DFT results

At the transition-state theory on rev-vdW-DF2//r2SCAN+rVV10 (no better than guessing on published processes) level, the initial uptake of tricarbonyl(2,3-dimethylbutadiene)ruthenium after the inhibitor (dimethylamino)trimethylsilane (100 Pa; a full layer wherever it stays) on adsorbate-free Ru(0001) against model SiOCH (methylated a-SiO₂, 2.8 Si-bound CH₃ and 1.4 OH per square nanometre) (precursor at 10 Pa) (remark: this method missed its lab check on sticking probabilities; first steps on ideal surfaces, not a film's selectivity; one patch of a glass that a learned potential made; the limits are for a further step that takes 1 s or no time; the slab may have a lower form; this approach missed its lab check on selectivity; uptake on Ru(0001) is rough; uptake on SiOCH is rough) shows a lower limit of log10 of the uptake rate on Ru(0001) over that on SiOCH (150 °C) of 4.9, a lower limit of log10 of the uptake rate on Ru(0001) over that on SiOCH (250 °C) of 3.9, a lower limit of log10 of the uptake rate on Ru(0001) over that on SiOCH (350 °C) of 3.3, a upper limit of log10 of the uptake rate on Ru(0001) over that on SiOCH (150 °C) of 6.4, a upper limit of log10 of the uptake rate on Ru(0001) over that on SiOCH (250 °C) of 7.5 and a upper limit of log10 of the uptake rate on Ru(0001) over that on SiOCH (350 °C) of 8.3.